Task: estimate the DFT-PBEsol result for rhombohedral copper germanide Cu5Ge (R32, rhombohedral).
Answer: net magnetization 0.00 μB/atom

Task: estimate the HSE06+D3 result for orthorhombic As2SO6 (P2_12_12, orthorhombic).
Answer: net magnetization 0.00 μB/atom

Q: What does DFT-r2SCAN give for orthorhombic Ni-Sn compound Ni4Sn (Imma, orthorhombic)?
A: The net magnetization is 0.28 μB/atom.

Task: estimate the DFT-r2SCAN result for rhombohedral As2TeSe2 (R3m, rhombohedral).
Answer: net magnetization 0.00 μB/atom

Task: estimate the DFT-HSE06 result for tetragonal Ga2SbP (P-4m2, tetragonal).
Answer: net magnetization 0.00 μB/atom

Task: estimate the DFT-HSE06 result for A-type neodymium sesquioxide (remark: 4f moments left out).
Answer: net magnetization 0.00 μB/atom

Q: What does DFT-r2SCAN give for trigonal Ba3MnTa2O9 (barium manganese tantalate) (P-3m1, trigonal)?
A: The net magnetization is 0.00 μB/atom.

Task: estimate the r2SCAN+D4 result for Ge(NH2)2F2 (C2/m).
Answer: net magnetization 0.00 μB/atom